First-principles data

HSE gives Sc on La's site in hexagonal La2O3 (P-3m1) (charge -1, spin 1/2, about Cs symmetry, nucleus: La with 7 O at 2.36 to 2.84 Å, 5.34 Å from the atom with the most spin) (remark: hardly checked against measurements for such a metal; the cell is far too small for this state; the orbital term is left out, and may be large; the isotropic part lacks core polarization) a smallest-magnitude principal value of the HFC tensor A(¹³⁹La) of -3.28 MHz, a middle eigenvalue of the ¹³⁹La hyperfine interaction tensor (ordered by absolute value) of -13.1 MHz and an eigenvalue of the ¹³⁹La hyperfine interaction tensor with the largest absolute value of -14.8 MHz.